Crystal; Case; Functional; Remark; Most stable defect charge state at the valence-band edge of 4H-SiC [e]; Thermodynamically stable charge state with the Fermi level at the 4H-SiC CBM [e]
interstitial C near the interface of SiO2 on 4H-SiC(1-100); 3.9 Å into the 4H-SiC from interface 1, bonded to 1 C + 2 Si at charge +2, bonded to 1 C + 3 Si at charge -2; HISS; "one site in one model; shallow levels aren't counted"; 2; -2